Calculated properties

| compound | system | theory | remark | quadrupole coupling C_Q of ¹⁷O [MHz] | field-gradient asymmetry η |
|---|---|---|---|---|---|
| melt-quenched amorphous InGaZnO4 (quench rate 3 K/ps) | O atom (bonded to 2 In and 1 Ga; 2.77 Å from the defect) at an O vacancy holding one H (charge +1; as H on metal; the missing O was bonded to 1 Ga and 2 Zn; nearest metals Ga at 1.5 Å, Zn at 2.0 Å, Zn at 2.6 Å, Ga at 2.9 Å and Ga at 2.9 Å) | r²SCAN | such values missed their lab check; a learned potential made the glass; includes a lasting rearrangement of the glass | 4.58 | 0.86 |